At the DFT (r2SCAN) level, the CaLaAl3O7(001) surface (space group P21) (terminated by O over LaAlO) shows a surface relaxation Δz of the outer O atoms (relative to the slab center, outward positive) of -0.23 Å.
According to DFT (r2SCAN), the (110) surface of Co2ZnGe (space group Fm-3m) (ending in Co2ZnGe over Co2ZnGe) has a surface relaxation Δz of the outer Zn atoms (relative to the slab center, outward positive) of 0.22 Å, a surface relaxation Δz of the outer Ge atoms (relative to the slab center, outward positive) of 0.02 Å and a surface relaxation Δz of the outer Co atoms (relative to the slab center, outward positive) of -0.04 Å.
At the DFT (r2SCAN) level, the TaNb2Mn3(103) surface (space group P4/mmm) (terminated by TaNb2Mn3 over TaNb2Mn3) shows a surface relaxation Δz of the outer Mn atoms (relative to the slab center, outward positive) of -0.18 Å, a surface relaxation Δz of the outer Nb atoms (relative to the slab center, outward positive) of 0.02 Å and a surface relaxation Δz of the outer Ta atoms (relative to the slab center, outward positive) of -0.02 Å.
At the r²SCAN+U level, the (112) surface of InCrO4 (space group Cmcm) (ending in O over O, O, O and Cr) shows a surface relaxation Δz of the outer O atoms (relative to the slab center, outward positive) of 0.49 Å.
At the DFT (r2SCAN) level, the BaAg2Ge2(001) surface (space group I4/mmm) (terminated by half a plane of Ba over Ge) shows a surface relaxation Δz of the outer Ba atoms (relative to the slab center, outward positive) of -0.25 Å.
At the DFT (r2SCAN) level, the half-Heusler TiNiSn(110) surface (space group F-43m) (terminated by TiNiSn over TiNiSn) shows a surface relaxation Δz of the outer Ti atoms (relative to the slab center, outward positive) of -0.15 Å, a surface relaxation Δz of the outer Ni atoms (relative to the slab center, outward positive) of -0.16 Å and a surface relaxation Δz of the outer Sn atoms (relative to the slab center, outward positive) of 0.18 Å.
At the DFT (r2SCAN) level, the Ba2Bi2O5(10-1) surface (space group P21/c) (terminated by BaO over Bi) shows a surface relaxation Δz of the outer Ba atoms (relative to the slab center, outward positive) of -0.17 Å and a surface relaxation Δz of the outer O atoms (relative to the slab center, outward positive) of -0.30 Å.
According to DFT (r2SCAN), the AgGaSeS(010) surface (space group Cc) (terminated by S over Ga) has a surface relaxation Δz of the outer S atoms (relative to the slab center, outward positive) of 0.30 Å.
At the DFT (r2SCAN) level, the (110) surface of ZnP2 (space group Pna21) (ending in Zn over ZnP2) shows a surface relaxation Δz of the outer Zn atoms (relative to the slab center, outward positive) of -0.84 Å.
At the DFT (r2SCAN) level, the zircon-type YbVO4(101) surface (terminated by Yb over 2 O) shows a surface relaxation Δz of the outer Yb atoms (relative to the slab center, outward positive) of -0.37 Å.
At the DFT (r2SCAN) level, the Au2Al(210) surface (space group Pnma) (terminated by Au4Al2 over Au2Al) shows a surface relaxation Δz of the outer Al atoms (relative to the slab center, outward positive) of -0.01 Å.
At the r²SCAN+rVV10 level, the Ba2In5P5(001) surface (space group Pnma) (terminated by P over In) shows a surface relaxation Δz of the outer P atoms (relative to the slab center, outward positive) of 0.12 Å.
At the DFT (r2SCAN) level, the WAlB(010) surface (space group Cmcm) (terminated by Al over W) shows a surface relaxation Δz of the outer Al atoms (relative to the slab center, outward positive) of 0.02 Å.
According to DFT (r2SCAN), the LaMgNiSn2(112) surface (space group P4/nmm) (terminated by Ni over Sn) has a surface relaxation Δz of the outer Ni atoms (relative to the slab center, outward positive) of -0.69 Å.
According to r²SCAN+U, the La3VO5(OH)3(121) surface (space group P21/m) (terminated by H (out of VO2H) over O (out of O2H), OH (out of O2H), 4 O, VO2 (out of VO2H) and 3 La) has a surface relaxation Δz of the outer H atoms (relative to the slab center, outward positive) of -0.65 Å.
According to DFT (r2SCAN), the ordered Hf0.75Zr0.25O2(10-2) surface (space group P-1) (terminated by 4 O over 2 O) has a surface relaxation Δz of the outer O atoms (relative to the slab center, outward positive) of -0.08 Å.